DFT results

Crystal  Space group  Case  Method  Remark  Result
CaPdTe  I4_1md, tetragonal  -  DFT-LDA  doubtful: it includes the strain energy of another functional's geometry  formation energy per atom -1.0 eV atom⁻¹
ScKTe2  R3m, rhombohedral  -  hybrid DFT (HSE06)  -  volumetric mass density 3.932 g cm⁻³; average nearest-neighbor distance 3.050 angstrom; cell parameter a 4.307 angstrom; cell length c 26.75 angstrom; average distance from the K site to its 5 nearest neighbors 3.528 angstrom
InAl2B2N5  Imm2, orthorhombic  +3% uniaxial strain along [001]  MACE-MPA-0+D3(BJ) (machine-learned potential)  -  E(ε) − E(0) 7.870 meV/atom; longitudinal stress in uniaxial tension (+) or compression (−) 9.478 GPa
ScAsS4  P-1, triclinic  -  r2SCAN+D3(BJ)  -  volumetric mass density 3.033 g cm⁻³; average nearest-neighbor distance 2.228 angstrom; cell parameter a 6.381 angstrom; lattice parameter b 6.561 angstrom; cell length c 6.642 angstrom; mean interatomic distance between arsenic and its 4 nearest neighbouring atoms 2.170 angstrom